Computed values

Formula, Space group, Theory, Result
Bi8 K2 Se13, "C2/m, No. 12", r2SCAN+rVV10 shifted to the HSE06 gap, calculated absorption onset energy minus bandgap 0.36 eV; lowest photon energy with direct absorption coefficient α_dir ≥ 10 μm⁻¹ 2.15 eV; direct absorption coefficient at 589 nm 8.6 per μm; ideal solar cell efficiency for a 0.5 μm thick absorber with direct absorption only 23.0 %
FrY2CuS4, Cmcm, DFT-r2SCAN, principal EFG component V_zz at the Fr site -14.2 ×10²¹ V/m²; asymmetry parameter of the electric field gradient at Fr 0.93; principal EFG component V_zz at the Y site 1.35 ×10²¹ V/m²; asymmetry parameter of the electric field gradient at Y 0.57; principal EFG component V_zz at the Cu site -3.39 ×10²¹ V/m²; asymmetry parameter of the electric field gradient at Cu 0.25
As4 Mg1 Pd6, "P-6m2, No. 187", DFT-r2SCAN, "ε″ (interband, 0.5 eV) 77; ε″ (interband, 0.75 eV) 65; ε″ (interband, 1 eV) 47; ε″ (interband, 1.25 eV) 34; ε″ (interband, 1.5 eV) 21; ε″ (interband, 2 eV) 15"
Ag1 Ge1 Tm1, "P-62m, No. 189", DFT-r2SCAN, principal EFG component V_zz at the Ag site -1.62 ×10²¹ V/m²; asymmetry parameter of the electric field gradient at Ag 0.12
Mn1 Ru1, "Pnma, No. 62", DFT-r2SCAN, mean combined spin moment of each Mn atom and the polarization it induces 2.54 μB
K1 La1 O4 Zr1, "P-42_1m, No. 113", DFT-r2SCAN, "K 3p orbital occupancy per atom 6.0; potassium 3p band centre (filled states only, valence band top at zero) -11.71 eV; La 5d orbital occupancy per atom 1.2; lanthanum 5d band centre (filled states only, valence band top at zero) -1.83 eV; La 4f orbital occupancy per atom 0.2; lanthanum 4f band centre (filled states only, valence band top at zero) -0.99 eV"
Ca2 O6 Pt1 Ru1, "C2/m, No. 12", DFT-r2SCAN, magnitude of the Ru spin magnetic moment with spin-orbit coupling 1.12 μB
Cl6 Cr1 Mg1 Rb1, "P312, No. 149", r2SCAN+U+rVV10, average Rb Bader charge 0.89 e; average Mg Bader charge 1.74 e; average Cr Bader charge 1.68 e; average Cl Bader charge -0.72 e